Formula, Space group, Functional, net spin moment [μ_B/atom]
YIr2B2C, #139, r2SCAN meta-GGA, 0.0